1. α-GeSe (space group No. 62), interstitial Cr atom (Cr_i): r2SCAN+rVV10 with HSE06 band edges (remark: a lower state may be missing; a further charge may be stable) lowest stable charge -1 e
2. monoclinic ZrO2 (space group No. 14), Si–Ge complex (Si_Zr–Ge_Zr), most favourable atomic arrangement for each defect charge: DD-r2SCAN (remark: not checked against measurements) relaxation volume (charge 0) -1.0 Å³, slope of the formation energy with tensile biaxial strain in the (001) plane (charge 0) 254 meV/%, slope of the formation energy with tensile strain under uniaxial stress along [100] (charge 0) -22 meV/%
3. alpha-Al2O3, Zn–Si complex (Zn_Al–Si_Al), charge -1, spin 1/2, about C1 symmetry, nucleus: O with 3 Al at 1.79 to 1.91 Å, 2.36 Å from the atom with the most spin: r2SCAN on HSE06 geometries (remark: this charge is never the stable one) quadrupole coupling eQVzz/h of ¹⁷O 2.43 MHz, net spin on the atom (in its Voronoi cell) 0.098 electrons
4. zinc-blende InP (space group F-43m), Os on In's site, net spin 0 μB at charge +1 and 1 μB at charge 0: HSE06 (remark: such values missed their lab check) emission width at 0 K (electron capture at charge +1) 0.13 eV, emission width at 0 K (hole capture at charge 0) 0.14 eV
5. F-covered Ge(001)-2×1, reaction H2(g) + F* → H* + HF(g) (exchange with a surface group; the two bonds swap partners) at a surface Ge atom, 2.56 nm² slab cell: transition-state theory on r2SCAN+rVV10 (remark: not checked against measurements) log10 of the rate of crossing the barrier in s⁻¹ (from the gas at 1 Torr, per free site, 300 °C) -8.5, log10 of the rate of crossing the barrier in s⁻¹ (from the gas at 1 Torr, per free site, 400 °C) -6.6, log10 of the rate of crossing the barrier in s⁻¹ (from the gas at 1 Torr, per free site, 500 °C) -5.2
6. hexagonal CdSe (space group No. 186), mode I cleavage on (10-10), WZ, layer spacing at cut 2.50 Å, both faces Cd–Se terminated: r²SCAN traction (at a rigid opening of 1.05 Å) 5.91 GPa, traction (at a rigid opening of 1.4 Å) 3.99 GPa, traction (at a rigid opening of 1.9 Å) 2.09 GPa, traction (at a rigid opening of 2.6 Å) 0.80 GPa, traction (at a rigid opening of 3.6 Å) 0.23 GPa
7. amorphous GaZnO_x (Ga/Zn = 1/5), O atom (bonded to 4 Zn; 3.02 Å from the defect) at an O vacancy (charge 0; the missing O was bonded to 1 Ga and 2 Zn; nearest metals Ga at 1.5 Å, Zn at 1.5 Å, Zn at 2.2 Å, Zn at 3.2 Å and Zn at 3.6 Å): r²SCAN (remark: such values missed their lab check; a learned potential made the glass) quadrupole coupling C_Q of ¹⁷O 3.85 MHz, field-gradient asymmetry η 0.70
8. amorphous In-Ga-Zn oxide (In:Ga:Zn = 2:1:2), Zn atom (bonded to 4 O; 3.19 Å from the defect) at an O vacancy (charge +2; the missing O was bonded to 1 In, 1 Ga and 2 Zn; nearest metals Ga at 2.1 Å, Zn at 2.4 Å, In at 2.6 Å, Zn at 2.8 Å and In at 3.1 Å): r²SCAN (remark: not checked against measurements; a learned potential made the glass; includes a lasting rearrangement of the glass; without the cell's charged background, about 0.2 eV higher per unit of positive charge; with the core hole its sign may differ) initial-state Zn 1s binding-energy shift (relative to its element's mean in the defect-free film) 0.41 eV, initial-state Zn 1s binding-energy shift (relative to the same atom without the defect) 0.08 eV
9. an adlayer of Cp on Al-terminated Ni2Al3(10-11), 1.93 nm² cell: RPBE//rev-vdW-DF2 (remark: not checked against measurements) mean formation energy per adsorbate (0.5 per nm², against CH4(g) and H2(g)) 5.77 eV, mean formation energy per adsorbate (1.0 per nm², against CH4(g) and H2(g)) 5.85 eV, mean formation energy per adsorbate (1.6 per nm², against CH4(g) and H2(g)) 5.93 eV, mean formation energy per adsorbate (2.1 per nm², against CH4(g) and H2(g)) 5.93 eV, mean formation energy per adsorbate (2.6 per nm², against CH4(g) and H2(g)) 6.17 eV, mean formation energy per adsorbate (3.1 per nm², against CH4(g) and H2(g)) 6.28 eV
10. Zn interstitial in a-Ni50Ta50, relaxation started from the biggest holes in the network, averaged over sites: RPBE on r2SCAN geometries (remark: the same calculation in r2SCAN missed its lab check; a learned potential made the glass; single hops understate the barrier to diffusion) barrier of the easiest single hop 1.09 eV
11. vapor-phase ligand metathesis of WH3F3 with BH3 giving WH4F2 and BH2F: PW6B95-D3(BJ)//ωB97X-D3(BJ) (remark: not checked against measurements) reaction enthalpy at 298 K -33.3 kJ/mol
12. aq. HO2⁻ oxidation of SiF3-SiH(SiH3)2 (Si-Si bond, Si cluster model), 3 further explicit waters, etchant at 1 mol/L, a second alternative to the lowest path found, multistep oxidation: ωB97M-V/SMD//B3LYP-D4 (remark: this method missed its lab check; rough, as a constrained structure stands in for a saddle) Gibbs energy barrier at 25 °C (largest rise from the reactants or any minimum reached first) 63.9 kJ/mol